Compound & System & Theory & Remark & Wavenumber of the stiffest harmonic H mode [cm^-1] & Bader charge of H [e] \\
\hline
H interstitial in an amorphous In-Ge mixed oxide (In:Ge = 5:1 by moles of metal) & q = -1, H–In = 1.89 and 1.92 Å, nearest O at 2.50 Å from H & r²SCAN & a learned potential made the glass; this method's wavenumbers just missed their lab check & 1609 & -0.49 \\
V_O containing one H in amorphous In_1Ga_1Mg_1O_x & q = +1, H–In = 1.85 and 2.01 Å, nearest O at 2.82 Å from H & r²SCAN & a learned potential made the glass; this method's wavenumbers just missed their lab check & 1409 & -0.45 \\
V_O containing one H in amorphous In_3Si_1Zn_2O_x & q = +1, H–In = 1.79 and 2.07 Å, nearest O at 2.55 Å from H & r²SCAN & a learned potential made the glass; this method's wavenumbers just missed their lab check & 1502 & -0.41 \\
H interstitial in an amorphous Sn-Zn mixed oxide (Sn:Zn = 2:1 by moles of metal) & total charge -1, r(H–Zn) = 1.75 Å, r(H–Sn) = 1.85 Å, r(H···O) = 2.45 Å to the nearest O & r²SCAN & a learned potential made the glass; this method's wavenumbers just missed their lab check & 1628 & -0.44 \\
H interstitial in an amorphous In-Mg mixed oxide (In:Mg = 5:1 by moles of metal) & q = -1, H–In = 1.83 and 2.13 Å, nearest O at 2.49 Å from H & r²SCAN & a learned potential made the glass; this method's wavenumbers just missed their lab check & 1426 & -0.44 \\
interstitial H in amorphous In-Sn-Zn oxide (In:Sn:Zn = 4:1:1) & charge -1, with H bonded to In at 1.82 Å, In at 1.91 Å, and 2.49 Å from the nearest O & r²SCAN & a learned potential made the glass; this method's wavenumbers just missed their lab check & 1669 & -0.42 \\
O vacancy holding one H in amorphous Sn-Zn oxide (Sn:Zn = 1:2) & q = -1, H–Zn = 1.63 and 1.64 Å, nearest O at 2.23 Å from H & r²SCAN & a learned potential made the glass; this method's wavenumbers just missed their lab check & 1674 & -0.41 \\